DFT (r2SCAN) run on TiNi₆Ge (P4/mmm, no. 123) finished: second-order elastic constant C11 = 307 GPa, second-order elastic constant C12 = 166 GPa, second-order elastic constant C13 = 172 GPa, second-order elastic constant C33 = 296 GPa, second-order elastic constant C44 = 134 GPa, second-order elastic constant C66 = 127 GPa
DFT (r2SCAN) run on SrCaZn₃ (Cmcm, no. 63) finished: ΔHf = -0.2 eV per atom
DFT (r2SCAN) run on MgCo4Zn8 (I4/mmm) finished: slope of ln(magnetic moment) vs. ln(volume) = 0.77, bulk modulus −V(∂P/∂V) = 108 GPa
DFT (r2SCAN) run on Ca₅SiO₄(PO₄)₂ (P2₁2₁2₁, no. 19) finished: energy spacing of the two uppermost valence bands = 0.00 eV